bare Cu(111) vs. a-SiO$_{2}$ (4.1 OH/nm²), initial uptake of methoxo(methyl)bis(methylcyclopentadienyl)hafnium after the inhibitor acetic acid (100 Pa; a full layer wherever it stays), 10 Pa precursor partial pressure by transition-state theory on optB88-vdW//r2SCAN+rVV10 (no better than guessing on published processes) (remark: r2SCAN+rVV10 missed its lab check on sticking probabilities; first steps on ideal surfaces, not a film's selectivity; one patch of a glass that a learned potential made; the limits are for a further step that takes 1 s or no time; the reference surface relaxed to a lower form; the slab has a lower form; this approach missed its lab check on selectivity; uptake on Cu(111) is rough; uptake on SiO2 may be too low) => lower limit of log10 of the uptake rate on Cu(111) over that on SiO2 (150 °C) -15.7, upper limit of log10 of the uptake rate on Cu(111) over that on SiO2 (150 °C) -13.4